free pair of neutral xenon and platinum atoms, lowest state found, head-on (180° c.m. scattering), c.m. energies by scalar-relativistic r²SCAN (remark: not checked against measurements) -> distance of closest approach (at 300 eV) 1.030 Å, distance of closest approach (at 1000 eV) 0.772 Å, distance of closest approach (at 3000 eV) 0.569 Å
free pair of neutral helium and selenium atoms, lowest electronic state found, classical scattering, repulsive part of the potential, vs. center-of-mass energy by scalar-relativistic CCSD(T) (remark: not checked against measurements) -> momentum-transfer cross section (at 100 eV) 1.37 Å², momentum-transfer cross section (at 300 eV) 0.677 Å², momentum-transfer cross section (at 1000 eV) 0.253 Å², momentum-transfer cross section (at 3000 eV) 0.0912 Å²
the gas-phase dissociation InF(NH2)⁺ → In(NH2) + F⁺ by ωB97M-V//ωB97X-D3(BJ) (remark: not checked against measurements) -> dissociation energy at 0 K 12.82 eV
Ga2Mg5 (Ibam), r²SCAN meta-GGA geometry, axes labelled b, a, c from longest to shortest by r²SCAN + Boltzmann transport with a constant mean free path (remark: not checked against measurements) -> transverse orbital magnetoresistance Δρ/ρ (averaged over three axes, with field times mean free path at 100 T nm) 4.1 %, transverse orbital magnetoresistance Δρ/ρ (averaged over three axes, with field times mean free path at 1000 T nm) 73 %, longitudinal orbital magnetoresistance Δρ/ρ (averaged over three axes, with field times mean free path at 100 T nm) 2.1 %, longitudinal orbital magnetoresistance Δρ/ρ (averaged over three axes, with field times mean free path at 1000 T nm) 27 %